DFT results

When SiO2 (P1, #1) (-1% uniaxial strain along [100]) is calculated with GLLB-SC, the calculated band gap is 10.45 eV. In experiments on unstrained SiO2 (quartz, P3121), the band gap is 9.0 eV (approximate).